First-principles data

HISS gives V_O+2H near the interface of a-SiO₂ on a-InGaZnO₄ (model 2) (3.2 Å into the amorphous InGaZnO4 from interface 1) (remark: one site in one model; one charge is only metastable; the glass itself may hold the carrier; the passivant doesn't stay bonded at the defect; the defect moves or rebonds away from this site; includes a wider rearrangement of the stack; an unsure charge correction; its depth differs with its charge; the same calculation in HSE06 missed its lab check) a thermodynamic transition level ε(+4/+3) relative to the valence band maximum of amorphous InGaZnO₄ of 3.92 eV.